First-principles data

With DFT-LDA, we obtain for L12 Pd3Pt (Pm-3m, no. 221) a DOS within ~0.4 eV of E_F of 1.574 states/eV per atom.
With GGA-PBEsol, we obtain for a sulfur atom occupying a nitrogen lattice site in TiN (titanium nitride) (1 in every 16 substituted) a DOS within ~0.4 eV of E_F of 0.404 states/eV per atom.
With r²SCAN, we obtain for Al substituting for Ge in A15 Nb3Ge (Pm-3n) (1 in 8) (remark: doubtful: the average over energy may be far from the value at the Fermi level itself, and can even change the other way) a DOS within ~0.4 eV of E_F of 1.015 states/eV per atom.
With GGA-PBEsol, we obtain for MgCd3Cu8 (P-4m2, no. 115) a DOS within ~0.4 eV of E_F of 0.364 states/eV per atom and a mixing enthalpy with respect to Fd-3m MgCu2 and Fd-3m CdCu2 of -12.49 meV atom⁻¹.
Calculations on a lead atom occupying an antimony lattice site in ullmannite-type PdSbS (1 in every 8 substituted) with GGA-PBEsol yield a DOS within ~0.4 eV of E_F of 0.403 states/eV per atom.
With GGA-PBE, we obtain for Zr2TiPtSi4 (Pm, no. 6) (remark: doubtful: the average over energy may be far from the value at the Fermi level itself, and can even change the other way) a DOS within ~0.4 eV of E_F of 0.546 states/eV per atom.
With BLYP, we obtain for Ti4GeSi7 (C2, no. 5) a DOS within ~0.4 eV of E_F of 0.371 states/eV per atom.
Calculations on a neutral iridium-on-phosphorus antisite in BaIr2P2 (I4/mmm, no. 139) (simulation box of 25 atoms) with DFT-LDA yield a DOS within ~0.4 eV of E_F of 0.335 states/eV per atom.
Calculations on Mg substituting for Cd in Li4PdCdIn2 (R3m) (1 in 4) with GGA-PBE yield a DOS within ~0.4 eV of E_F of 0.345 states/eV per atom.
With optB88-vdW, we obtain for a lead atom occupying an aluminum lattice site in L21 NbRu2Al (1 in every 8 substituted) a DOS within ~0.4 eV of E_F of 0.353 states/eV per atom.
With rev-vdW-DF2, we obtain for Al substituting for Pt in PtSeTe (P3m1) (1 in 9) a DOS within ~0.4 eV of E_F of 0.309 states/eV per atom.
Calculations on CaSn2CuO4 (P4mm, no. 99) with DFT-LDA (remark: doubtful) yield a DOS within ~0.4 eV of E_F of 0.246 states/eV per atom.
With GGA-PBEsol, we obtain for a phosphorus atom occupying an arsenic lattice site (8-fold site) in Hf2SiAs3 (P-4m2, no. 115) (1 in every 12 substituted) a DOS within ~0.4 eV of E_F of 0.287 states/eV per atom.
With GGA-PBEsol, we obtain for a neutral silicon vacancy in Mo2SiGe3 (Pmc21, no. 26) (simulation box of 24 atoms) a DOS within ~0.4 eV of E_F of 0.414 states/eV per atom.
With GGA-PBEsol, we obtain for MoN (molybdenum mononitride) (P63/mmc, no. 194) a DOS within ~0.4 eV of E_F of 0.427 states/eV per atom.
With PW91, we obtain for Y2Hf2ZrTi3 (Fmm2, no. 42) a DOS within ~0.4 eV of E_F of 1.307 states/eV per atom.
With r²SCAN, we obtain for a tin atom occupying a phosphorus lattice site in Mo2PAs3 (Cm, no. 8) (1 in every 6 substituted) a DOS within ~0.4 eV of E_F of 0.325 states/eV per atom.
With DFT-LDA, we obtain for a zirconium atom occupying a tungsten lattice site in WMo2 (P-3m1, no. 164) (with 25% zirconium) a DOS within ~0.4 eV of E_F of 0.552 states/eV per atom.
With GGA-PBEsol, we obtain for a germanium atom occupying a bismuth lattice site in K2AgBiSb2 (P-4m2, no. 115) (1 in every 4 substituted) a DOS within ~0.4 eV of E_F of 0.223 states/eV per atom.
With DFT-LDA, we obtain for TiCo6Si2Ge4 (P-6m2, no. 187) a DOS within ~0.4 eV of E_F of 0.742 states/eV per atom.
With GGA-PBE, we obtain for Ba2TiNbO6 (P4/mmm) a DOS within ~0.4 eV of E_F of 0.215 states/eV per atom.
Calculations on a neutral S vacancy (site 5 of 6) in a sheet of PdTaNbS6 (27-atom cell) with DFT-LDA yield a DOS within ~0.4 eV of E_F of 0.266 states/eV per atom.
With GGA-PBEsol, we obtain for a palladium atom occupying a gold lattice site in SrAuSi3 (I4mm, no. 107) (1 in every 5 substituted) a DOS within ~0.4 eV of E_F of 0.284 states/eV per atom.
With GGA-PBEsol, we obtain for a neutral aluminum-on-manganese antisite in Cu2Sb-type manganese aluminum germanide (P4/nmm, no. 129) (simulation box of 24 atoms) a DOS within ~0.4 eV of E_F of 0.533 states/eV per atom, an electron spin polarization in an energy window around E_F of -32.83 %, a net μ_spin per cell of 11.51 μ_B and a maximum site-projected spin moment of 2.033 μ_B.